Calculated properties

Cs2AgFeCl6 (space group Fm-3m) | DFT-r2SCAN | E_form: -1.56 eV atom⁻¹
CsCoCl4 (space group P2_1/c) | DFT-HSE06 | computed smallest valence-to-conduction band separation at the same k-point: 3.12 eV
HoAsSe (space group Pnma) | DFT-r2SCAN (remark: 4f moments left out) | magnetic moment: 0.00 μB/atom
lithium orthotantalate (Li3TaO4) (space group P6_3mc) | DFT-HSE06 | magnetic moment: 0.00 μB/atom